Simulation summary

Zr3N2 (zirconium nitride) (R-3c, rhombohedral); DFT (PBEsol); formation energy -1.6 eV/atom
MnCoB2 (manganese cobalt boride) (Pmn2_1, orthorhombic); DFT (PBEsol); formation energy -0.5 eV/atom
Re3Te2Se2Br (P-1); PET-OMat-S+D3(BJ) (machine-learned potential); formation energy -0.3 eV/atom
InGa3PBi3 (R3m); DFT (r2SCAN) (remark: doubtful: it includes the strain energy of another functional's geometry); formation energy -0.1 eV/atom
WMo3C4 (tungsten molybdenum carbide) (Imm2, orthorhombic); DFT (PBEsol); formation energy -0.2 eV/atom
TiPtSi2 (titanium platinum silicide) (Pmn2_1, orthorhombic); WC (remark: doubtful: it includes the strain energy of another functional's geometry); formation energy -0.7 eV/atom
Sn4InSb3Se10 (Pm, monoclinic); revPBE (remark: doubtful: it includes the strain energy of another functional's geometry); formation energy -0.3 eV/atom
HfSe (hafnium selenide) (P-6m2, hexagonal); DFT (PBEsol); formation energy -1.3 eV/atom